Simulation summary

| formula | space group | case | method | remark | result |
|---|---|---|---|---|---|
| tetragonal copper dialuminide (CuAl2) | I4/mcm, No. 140 | unsupported 1.1-nm-thick nanosheet with (100) faces, made, atomic layers: 11, termination: Al on both faces, as-cut spacing to next Al layer: 1.09 Å, adsorbate: ordered Cl on top face, coverage: 3.5 atoms/nm², temperature: 300 K, transport direction: [010] | RPBE on rescaled r2SCAN geometries | not checked against measurements; partly reconstructed from the ideal cut | ballistic conductance per unit width for a Fermi level shift of -0.2 eV 9.91 G₀/nm; ballistic conductance per unit width for a Fermi level shift of -0.1 eV 10.4 G₀/nm; ballistic conductance per unit width for a Fermi level shift of +0.1 eV 10.1 G₀/nm; ballistic conductance per unit width for a Fermi level shift of +0.2 eV 9.71 G₀/nm |
| tetragonal diplatinum silicide (Pt2Si) | I4/mmm, No. 139 | unsupported 1.65-nm-thick nanosheet with (101) faces, made, slab of 15 atomic planes cleaved to leave Pt 0.82 Å above the underlying Si plane on each face, conduction along [1-1-1] at 300 K | DFT-r2SCAN | not checked against measurements | conductance per unit width in the ballistic limit 11.4 G₀/nm; conductance per unit cross-section in the ballistic limit 0.536 ×10¹⁵ S/m²; conductance per unit cross section relative to bulk in the ballistic limit 0.667; bulk-normalized conductivity (CRTA, same τ as bulk) 0.494 |
| cubic tantalum mononitride (TaN) | Fm-3m, No. 225 | unsupported 0.44-nm-thick nanosheet with (100) faces, made, 2 atomic layers thick, [001] transport direction, T = 300 K | DFT-r2SCAN | not checked against measurements | ballistic conductance per unit width for a Fermi level shift of -0.2 eV 8.06 G₀/nm; ballistic conductance per unit width for a Fermi level shift of -0.1 eV 8.42 G₀/nm; ballistic conductance per unit width for a Fermi level shift of +0.1 eV 9.17 G₀/nm; ballistic conductance per unit width for a Fermi level shift of +0.2 eV 9.24 G₀/nm |